First-principles data

α-cristobalite SiO2(101) with 4.9 single silanols per nm², band of the Si-O stretch of O bonded to Hf and Si (mixed with the Hf-O stretch of O bonded to Hf and Si; one mode per cell) at the reacting site after the step O-H* + HfBr4 → O-HfBr3* + HBr, 1.6 nm² cell / DFT (PBEsol) (remark: not checked against measurements; the product may have lower forms; rough, from few k-points) / integrated IR absorption intensity per cell, summed over both in-plane polarisations 250 km/mol
H-terminated Si(111) (apart from the reaction site), band of the Si-B stretch of BH2 bonded to Si (one mode per cell) at the reacting site after the step BH3(g) → BH2* + H* (at two neighbouring top atoms (bare Si and bare Si)), supercell cross-section 1.2 nm² / r²SCAN+rVV10 (remark: not checked against measurements; the product may have lower forms) / IR band intensity per simulation cell (electric field along the surface normal) 2.0 km/mol